DFT results

Crystal; Symmetry; System; Theory; Remark; Bulk modulus [GPa]; experiment
Y2MnNiCo2; No. 53; 2 + 2 superlattice; MACE-MPA-0 (machine-learned potential); -; 101; -
TaVCo6; No. 65; 1 + 1 superlattice; MACE-MPA-0 (machine-learned potential); -; 209; -
RuPtNi2Si2Ge2; No. 6; 1 + 1 superlattice; MACE-MPA-0 (machine-learned potential); -; 162; -
ScVGaAs; Pmn21; -; PET-OMAD-S (machine-learned potential); -; 118; -
InSb-I; -; -; DFT-PBE; -; 37; bulk modulus 45.6 GPa (zincblende, ultrasonic)
TaNbAsP; No. 25; 1 + 1 superlattice; PET-OMat-S (machine-learned potential); -; 181; -
Co2Ni2Si3Ge; No. 1; 2 + 2 superlattice; SevenNet-l3i5 (machine-learned potential); doubtful: it relaxed to a cell whose proportions differ from the given one's by over 8%; 162; -
HfCoNi; P-4m2; 2 + 2 superlattice; PET-OMat-S (machine-learned potential); -; 170; -
BaAgAs; No. 194; -; DFT-r2SCAN; -; 50; -
TaWMo2As2P2; No. 25; 2 + 2 superlattice; SevenNet-l3i5 (machine-learned potential); -; 168; -
TaNbMo2S8; No. 6; 1 + 1 superlattice; rVV10; -; 55; -
CoPtNi; No. 156; -; PET-OMat-S (machine-learned potential); -; 208; -
HfZrSiGeO8; No. 3; 2 + 2 superlattice; SevenNet-l3i5 (machine-learned potential); -; 220; -
B2TaNbO8; I-4m2; 1 + 1 superlattice; SevenNet-0 (machine-learned potential); -; 247; -
TiNiCo2Si2; No. 14; 2 + 2 superlattice; PET-OMat-S (machine-learned potential); -; 183; -
HfTiCN; P3m1; 1 + 1 superlattice; MACE-MPA-0 (machine-learned potential); -; 231; -
zinc-blende GaSb; F-43m; -; DFT-PBEsol; -; 51; bulk modulus 57 GPa (zincblende)
Na6BiP; No. 164; 2 + 2 superlattice; PET-OMat-S (machine-learned potential); -; 19; -
Mg3SbAs; P2/c; 2 + 2 superlattice; PET-MAD-S 1.6 (machine-learned potential); -; 49; -
FeW; No. 221; 1 + 1 superlattice; DFT-PBEsol; -; 275; -